DFT results

[r2SCAN+rVV10] 6-atom Cu nucleus on a Ti(0001) substrate, unreacted with the surface (remark: this method missed its lab check; the slab's magnetism may be an artefact): energy of the heaped or upright form less the flat-lying form = 1.27 eV
[GGA-PBEsol] a 4-atom In cluster on Ru(0001), with a full layer of H in fcc hollows, unreacted with the surface (remark: the same calculation in r2SCAN+rVV10 missed its lab check): energy of the heaped or upright form less the flat-lying form = 0.25 eV
[r2SCAN+rVV10] cluster of 2 Ag atoms on freestanding single-layer MoS2 with one S vacancy per 16 top-layer S sites, unreacted with the surface (remark: this method missed its lab check; only one of the forms has an atom in the vacancy; a much lower form may have been missed; the flat form isn't level): energy of the heaped or upright form less the flat-lying form = 1.25 eV
[HSE06+D3(BJ)//r2SCAN+rVV10] Cu6 adsorbed on CH3-terminated α-cristobalite SiO2(101) (4.9 Si-CH3/nm²), unreacted with the surface (remark: the same calculation in r2SCAN+rVV10 missed its lab check; a lower flat form between the capping groups may have been missed): energy of the heaped or upright form less the flat-lying form = -0.25 eV